Calculated properties

m-HfO2 (space group P21/c) with substitutional Y at 6.25% of cation sites and H at 3.12% of anion sites, unstressed, disorder represented by a single Hf30Y2O62H2 quasirandom cell by HSE06 on r2SCAN+rVV10 geometries (remark: not checked against measurements) -> energy relative to the polar orthorhombic Pca2_1 phase -63.1 meV per formula unit
wurtzite GaN (P63mc), Ca on Ga's site next to Sc on Ga's site, charge +1, spin 1, about Cs symmetry by r2SCAN on HSE06 geometries -> net unpaired spin on all calcium atoms combined 0.07 electrons, net unpaired spin on all gallium atoms combined -0.06 electrons, net unpaired spin on all nitrogen atoms combined 1.99 electrons, net unpaired spin on all scandium atoms combined 0.00 electrons
the reaction H2* → 2 H* on Mo(110) precovered with 1.7 acac per nm², 1.75 nm² cell, acac: acetylacetonate by RPBE//rev-vdW-DF2 (remark: the search may have missed a lower arrangement of the layer) -> Ea from the adsorbed reactant 0.08 eV, reverse activation energy relative to the separately adsorbed products 1.27 eV, TS energy vs. gas-phase reactant -0.09 eV
hydroxylated m-ZrO2(-111) slab with 4.5 bridge-bonded OH per nm² of surface, surface Zr atom (bonded to 6 O, and to I of the adsorbate; 1.7 Å below the adsorbate-free surface's top heavy atom) beside reacted HI (split into I (on Zr) and H (on O)), areal coverage of 0.75 per square nanometer by r2SCAN ΔSCF on r2SCAN+rVV10 geometries (remark: its lab check passed, but had no case like this; other products may be lower; less sure for a transition metal in a compound) -> Zr 3d5/2 chemical shift referenced to the substrate's own Zr 3d5/2 line 0.03 eV, initial-state contribution to the Zr 3d5/2 core-level shift relative to the substrate peak 0.10 eV, final-state (screening) contribution to the Zr 3d5/2 binding energy shift from the substrate line -0.07 eV
Ta2AlC (P63/mmc), gold incorporated on the aluminum sublattice (AuAl) by optB86b-vdW on r2SCAN geometries (remark: not checked against measurements) -> defect formation energy of dissolved Au, chemical potentials fixed by bulk Au and bulk Al 0.37 eV
amorphous In-Zn oxide (In:Zn = 2:1), Zn atom (bonded to 4 O; 3.92 Å from the defect) at interstitial H (charge -1; as a hydroxyl; nearest metals Zn at 2.3 Å, Zn at 2.4 Å, Zn at 2.7 Å, In at 2.7 Å and In at 3.0 Å) by LAK on r2SCAN geometries (remark: such values missed their lab check; a learned potential made the glass; it may ionize in a larger cell; metals trap two of the electrons, and in HSE06 such forms are almost never as stable as charge +1) -> ⁶⁷Zn quadrupole coupling C_Q (eQV_zz/h) -16.0 MHz
(0001) face of alpha-phase Al2O3, hydroxylated to 5.1 terminally bound and 5.1 bridge-bonded OH per nm², C atom (in C2H8N, which has no bond to the surface; bonded to 3 H and N; one of 2 alike) of reacted HNMe2 (turned into C2H8N (with H from the slab, with no bond to the surface)), areal coverage of 0.73 per square nanometer by r2SCAN on r2SCAN+rVV10 geometries (remark: other products may be lower) -> Bader atomic charge q(C) in the electronic ground state 0.38 e, net Bader charge of the core-ionized carbon atom, core-hole charge included -0.76 e, Bader electron gain ΔN of the adsorbate in response to core ionization (overestimates the transferred charge) 0.09, range of initial-state C 1s core-level shifts among like atoms (max − min) 0.19 eV
zirconium diboride (P6/mmm), interstitial osmium (Os(i)) diffusion by DFT (r2SCAN) -> local magnetic moment on Os in the transition state 0 Bohr magnetons, relaxation volume at the saddle point 31.4 Å³, closest Os-B contact in the saddle-point configuration 1.82 Å, closest Os-Zr contact in the saddle-point configuration 2.37 Å
zinc-blende InP (F-43m), P on In's site next to interstitial H, charge +1, C3v symmetry, local vibrational mode: the 7th highest of 9 found about its light atoms, mostly of atoms other than the defect's H and P, in a phonon gap by DFT (r2SCAN) (remark: further local modes may be missing) -> fraction of the mode's kinetic energy on one P atom 2.27 Å from the defect P (largest among 3 such atoms) 0.30, E_kin(atom)/E_kin(mode) for P at 2.27 Å from the defect P (rank 2 of 3 such atoms, largest share first) 0.30, KE_atom/KE_mode for P at 2.27 Å from the defect P (rank 3 of 3 such atoms, largest share first) 0.28
reconstructed clean β-Ga2O3(010), recoil ejection of Ga from the surface, 20.55 eV recoil of an Ga lying 0.29 Å below the topmost atom (4 Ga-O bonds to the surface) at 50° to the outward normal, random open azimuth, 1.37 nm² supercell, 0 K, one trajectory by r2SCAN molecular dynamics -> upward displacement of the Ga atom at 11.1 fs 0.52 Å, upward displacement of the Ga atom at 23.45 fs 1.06 Å, upward displacement of the Ga atom at 35.25 fs 1.51 Å, upward displacement of the Ga atom at 49.18 fs 2.01 Å, upward displacement of the Ga atom at 65.44 fs 2.55 Å, upward displacement of the Ga atom at 80.62 fs 3.01 Å
one Ta adatom at the A step of Pd(111), the step with a square microfacet by r2SCAN+rVV10 (remark: this method missed its lab check on metal adatoms; the adatom is metastable, as it's lower once it enters or rearranges the surface; the slab's magnetism may be an artefact) -> E_ads at the step foot (vs. free atom, negative = bound) -9.028 eV
reaction of gaseous ScI3 with 5/6 Si3H8(g) to give solid ScSi, 3/2 SiI2(g) and 10/3 H2(g) by rev-vdW-DF2 (remark: this method missed its lab check, putting depositions too far uphill) -> reaction energy from total electronic energies 1.82 eV, Gibbs free energy change at 200 °C for gaseous reactants and products each at 1 bar 0.16 eV, Gibbs free energy change at 300 °C for gaseous reactants and products each at 1 bar -0.15 eV, Gibbs free energy change at 400 °C for gaseous reactants and products each at 1 bar -0.47 eV
CH3CH2I adsorbed on Rh(111) precovered with 1.9 (EtCp) per nm², 1.57 nm² cell by optB88-vdW//rev-vdW-DF2 (remark: the same calculation in rev-vdW-DF2 missed its lab check on clean surfaces; the clean surface's cell may differ in width) -> adsorption energy penalty vs. the clean surface (positive = weaker binding) 0.15 eV
anatase TiO2(001) with a terminal hydroxyl coverage of 4.7 OH/nm², reaction O-H* + TiBr4 → O-TiBr3* + HBr (first ligand exchange), surface supercell of 1.28 nm² by HSE06-D3(BJ)//r2SCAN+rVV10 (remark: r2SCAN+rVV10 missed its lab check on barriers; a lower path may exist) -> relative energy of the transition state (zero = separated reactants) -0.18 eV, reverse barrier (largest rise from a minimum to a saddle) 0.25 eV
cleavage by aqueous H3PO4 of the Nb–N bond in a NbO(OH)2-NHNbO(OH)2 cluster modeling the oxidized surface of niobium nitride, plus 3 explicit H2O, etchant conc. 1 M, route beginning with attachment of the incoming group to the metal by ωB97M-V/SMD//B3LYP-D4 (remark: this method missed its lab check; the change with temperature is unreliable; the metal has fewer neighbors than in many solids, so may react far more easily than its film; the metal may hold too few waters; ωB97M-V's barriers on metals are below measured ones; forms with a further bridge, which can be much lower, were left out) -> free energy of activation ΔG_act (80 °C, max. rise from reactants or any prior minimum) 29.0 kJ/mol, lg(k/s⁻¹) per bond from Eyring theory at 80 °C and c(etchant) = 1 mol/L 8.6, free energy of activation ΔG_act (160 °C, max. rise from reactants or any prior minimum) 29.2 kJ/mol, lg(k/s⁻¹) per bond from Eyring theory at 160 °C and c(etchant) = 1 mol/L 9.4
monoclinic hafnium oxide (P21/c), niobium incorporated on the hafnium sublattice paired with strontium incorporated on the hafnium sublattice (NbHf–SrHf), lowest-energy structure taken separately for each charge by DFT (r2SCAN) (remark: not checked against measurements) -> charge-state transition level (−2/−1) referenced to the VBM 3.61 eV, pressure coefficient of the (-1/-2) transition level relative to the valence band maximum 18 meV/GPa, pressure derivative of the (-1/-2) level depth below the conduction-band minimum -13 meV/GPa